{"formula": "monoclinic Ba2CaNpO6", "sg": "P21/c", "xc": "r2SCAN+U", "net magnetic moment [μB per atom]": 0.00}